First-principles data

harmonic transition-state theory on optB88-vdW//rev-vdW-DF2 gives splitting of CH3N(C)CH* into co-products CH3NC* and CH* on the (0001) face of ruthenium (remark: the same calculation in rev-vdW-DF2 missed its lab check on barriers) a log10 of the forward rate constant in s⁻¹ (200 °C) of 9.2, a log10 of the forward rate constant in s⁻¹ (300 °C) of 9.9, a log10 of the forward rate constant in s⁻¹ (400 °C) of 10.5 and a log10 of the backward rate constant in s⁻¹ (300 °C, per site at unit coverages) of 1.8.
harmonic transition-state theory on RPBE//rev-vdW-DF2 predicts that *AlH3Cl → *AlH2Cl + *H over Mo(110) (remark: a bond is so stretched that an adsorbate may be little more than its pieces; the program warned about an electronic state; the barrier may be too low, as DFT didn't follow the whole path) has a log10 of the forward rate constant in s⁻¹ (200 °C) of 8.1, a log10 of the forward rate constant in s⁻¹ (300 °C) of 9.0 and a log10 of the forward rate constant in s⁻¹ (400 °C) of 9.6.
harmonic transition-state theory on RPBE//rev-vdW-DF2 gives the reaction Rh(cyclo[CH2CHCHCHCHCH])(MeCp)* → Rh(MeCp)* + cyclo[CH2CHCHCHCHCH]* on Rh(211) (remark: a bond is so stretched that an adsorbate may be little more than its pieces) a log10 of the forward rate constant in s⁻¹ (200 °C) of 9.8, a log10 of the forward rate constant in s⁻¹ (300 °C) of 10.4 and a log10 of the forward rate constant in s⁻¹ (400 °C) of 10.9.